Calculated properties

Q: What does HSE06 give for tetragonal Cs2KMoBrF5 (space group #107) (biaxially strained by -3% in the (001) plane)?
A: The mean atomic volume is 24.8 Å3/atom.

Q: What does DD-r²SCANH give for magnesium metasilicate post-perovskite?
A: The calculated lowest direct band-gap energy E_dir is 9.001 eV.
Experiment gives MgSiO3 (enstatite, Pbca) a band gap of 8.8 eV (300 K, normal-incidence specular reflectance).

Q: What does LDA give for trigonal Ca2YS3 (space group #164)?
A: The mean atomic volume is 20.8 Å3/atom.

Task: estimate the DSH result for monoclinic HfSSe (space group #11).
Answer: calculated lowest direct band-gap energy E_dir 1.775 eV